triclinic HfZrO4(001) on top of cubic TaC(100) / r2SCAN+rVV10 (remark: this method missed its lab check) / film material's bulk k-value (static, out-of-plane) 15.5 / bulk-crystal electronic permittivity of the film material in the film's out-of-plane direction 4.53
trigonal PtS2(0001) contacted by hexagonal AuSn(10-11) / r2SCAN+rVV10 with HSE06 band edges (remark: this method failed a lab check: a barrier's change between two metals on one substrate) / n-type Schottky barrier height 0.42 eV / p-type Schottky barrier height 0.78 eV
hexagonal MgTe(11-20)/monoclinic ZrS3(001) heterointerface / r2SCAN+rVV10 with HSE06 band edges / VBO (MgTe − ZrS3) 0.66 eV / CBO (MgTe − ZrS3) 1.81 eV
cubic LaN(100) on top of orthorhombic Ta3N5(110) / r2SCAN+rVV10 / separation work 1.63 J/m^2 / closest atomic contact across the interface 2.02 angstrom / dipole potential step across the interface -2.64 eV
rhombohedral GeTe(11-20) on top of monoclinic As2Te3(201) / r2SCAN+rVV10 / separation work 0.34 J/m^2 / closest atomic contact across the interface 2.94 angstrom / dipole potential step across the interface 0.26 eV
monoclinic ScAl3N4(010) [wurtzite (11-20)] on top of orthorhombic LaYO3(110) / r2SCAN+rVV10 / separation work 2.26 J/m^2 / closest atomic contact across the interface 1.78 angstrom / dipole potential step across the interface 1.56 eV
Pm-3m BaZrO3(100) on P-6m2 WN(10-10) / r2SCAN+rVV10 (remark: it rests on a soft mode; an idealized interface; this method failed its lab check) / reciprocal of the relaxed-ion interface capacitance per unit area 0.4 m²/F / excess equivalent oxide thickness Δteq with ions relaxed in the field 0.2 angstrom
cubic CoSb3(110) contacted by tetragonal TiSb2(101) / r2SCAN+rVV10 with HSE06 band edges (remark: this method failed a lab check: a barrier's change between two metals on one substrate) / n-type Schottky barrier height 0.68 eV / p-type Schottky barrier height 0.12 eV
P63/mmc BaAgP(10-10) on F-43m CdTe(100) / r2SCAN+rVV10 / separation work 0.77 J/m^2 / closest atomic contact across the interface 2.59 angstrom / dipole potential step across the interface -0.36 eV
monoclinic TaON(100) on top of rhombohedral IrF3(01-12) / r2SCAN+rVV10 / separation work 1.96 J/m^2 / closest atomic contact across the interface 2.01 angstrom / dipole potential step across the interface -1.37 eV
TaN(10-10) (P-62m) on top of cubic ZnAl2O4(111) / r2SCAN+rVV10 / closest atomic contact across the interface 1.90 angstrom
crystalline W3TiN4 on amorphous HfO2 with 7 O/nm² between them / r2SCAN with HSE06 band edges (remark: a learned potential made the glass; doubtful) / p-type Schottky barrier height 3.016 eV
junction between InxGa1−xAs (x = 0.3125) and InxAl1−xP (x = 0.75) on In0.9375Ga0.0625P(001) / HSE06+SOC / CBO (In0.75Al0.25P − In0.3125Ga0.6875As) 0.595 eV / VBO (In0.3125Ga0.6875As − In0.75Al0.25P) 0.571 eV / theoretical band gap of In0.3125Ga0.6875As 0.651 eV / theoretical band gap of In0.75Al0.25P 1.817 eV
Fe(110)/ZrSiO4(101) stack / r2SCAN+rVV10 (remark: this method failed a lab check: a work of adhesion's change between two substrates) / ideal work of separation (W_sep) 1.50 J/m^2 / effective work of adhesion min(W_sep, 2γ_metal) 1.50 J/m^2 / contact angle θ 118 deg
monoclinic HfSe3(001)/cubic LaAlO3(110) heterointerface / r2SCAN+rVV10 with HSE06 band edges / VBO (HfSe3 − LaAlO3) 1.34 eV / CBO (HfSe3 − LaAlO3) -2.70 eV
Pm-3m LaPd3(110) on F-43m CdSe(110) / r2SCAN+rVV10 with HSE06 band edges (remark: this method failed a lab check: a barrier's change between two metals on one substrate) / n-type Schottky barrier height 0.03 eV / p-type Schottky barrier height 1.36 eV
cubic Cr(100) on top of orthorhombic BaCl2(100) / r2SCAN+rVV10 (remark: this method failed a lab check: work of separation) / separation work 0.71 J/m^2
1L-GaTe on a VTe2 electrode / r2SCAN+rVV10 with HSE06 band edges (remark: this method failed a lab check: a barrier's change between two contacts, against spectra) / n-type Schottky barrier height 1.214 eV / p-type Schottky barrier height 0.908 eV
Lu2O3 on a GaAs substrate / r2SCAN with hybrid band edges (remark: a learned potential made the glass; this method failed its lab check) / ΔEc (Lu2O3 relative to GaAs) 1.903 eV / ΔEv (barrier for holes) 2.36 eV; vs expt.: the interface of GaAs with Lu2O3: conduction band offset = 2.1 eV (Lu2O3's edge is the higher, film, ALD oxide, internal photoemission)
cubic Nb3Pt(110) on top of cubic BaMoO3(110) / r2SCAN+rVV10 / separation work 3.34 J/m^2 / closest atomic contact across the interface 1.99 angstrom / work function of Nb3Pt minus that of BaMoO3 0.75 eV
Cl interstitial at the TiSi(010)/Si(110) interface, 1.59×10¹⁴ per cm² / HSE06 (remark: another sort of site lies lower; this method puts another site lower; a lone dopant may differ; an idealized interface; the same calculation in r2SCAN failed its lab check) / barrier height for electrons (ΦB,n) 0.55 eV / hole barrier height 0.60 eV
monoclinic Al2O3(100)/tetragonal ZnSiAs2(100) heterointerface / r2SCAN+rVV10 with HSE06 band edges / VBO (Al2O3 − ZnSiAs2) -2.47 eV / CBO (Al2O3 − ZnSiAs2) 2.47 eV
cubic PrH2(111) on top of tetragonal MgF2(110) / r2SCAN+rVV10 / closest atomic contact across the interface 1.94 angstrom / dipole potential step across the interface -0.74 eV
AlAs(001) contacted by TiB2 / r²SCAN / interfacial energy γ 2.40 J/m^2
Pt(001)/BaWO4(001) stack / r2SCAN+rVV10 (remark: this method failed a lab check: a work of adhesion's change between two substrates) / ideal work of separation (W_sep) 0.85 J/m^2 / effective work of adhesion min(W_sep, 2γ_metal) 0.85 J/m^2 / contact angle θ 131 deg
P substituting for As at the AlAs/GaAs(001) heterointerface, 0.78×10¹⁴ per cm² / r²SCAN / ΔE_seg (GaAs bulk → interface) -0.11 eV / ΔE_seg (AlAs bulk → interface) 0.00 eV / band offset shift (AlAs − GaAs) 0.00 eV
NiAl(110) on N-ended Ta2N(11−21) (ε-Fe2N structure) / r2SCAN+rVV10 / ideal work of separation (W_sep) 2.53 J/m^2 / effective work of adhesion min(W_sep, 2γ_metal) 2.53 J/m^2 / contact angle θ 75 deg / interface spacing 1.37 angstrom
junction between β-AlGaO3 and β-(AlxGa1−x)2O3 (x = 0.125) on β-Al0.25Ga1.75O3(−201) / a dielectric-dependent hybrid+SOC (remark: this method failed a lab check: barrier for holes) / VBO (β-AlGaO3 − β-Al0.25Ga1.75O3) -0.126 eV
HfSeS/GeSe bilayer / HSE06 with r2SCAN's spin-orbit shift / theoretical band gap of GeSe 1.819 eV / theoretical band gap of HfSeS 1.411 eV
hexagonal MoP(10-11) on top of orthorhombic Ag2GeO3(011) / r2SCAN+rVV10 / closest atomic contact across the interface 2.09 angstrom / dipole potential step across the interface -0.59 eV
CdZnTe2(110) contacted by Pd / r2SCAN with HSE06 band edges (remark: this method failed a lab check: a barrier's change between two contacts on one III–V crystal; this method failed a lab check: a barrier's change between two nitrides or other such compounds on Si or Ge) / n-type Schottky barrier height 0.69 eV / p-type Schottky barrier height 0.78 eV
Fm-3m CeO2(111) on P63/mmc InGaO3(0001) / r2SCAN+rVV10 with HSE06 band edges / VBO (CeO2 − InGaO3) 0.33 eV / CBO (CeO2 − InGaO3) 0.51 eV